Computed values

When beta-Sn3N4 (uniaxial strain ε = +1.5% along [0001]) is calculated with r2SCAN, the calculated smallest valence-to-conduction band gap at the same k-point is 0.506 eV. Experimentally, unstrained Sn3N4 (γ, spinel, Fd-3m) has a band gap of 1.55 eV.
When Al2ScN3 (P3m1) (+4.5% [1-100] uniaxial strain, lateral dimensions fixed) is calculated with AM05, the directionally averaged hole effective mass (harmonic mean) is 2.689 m0.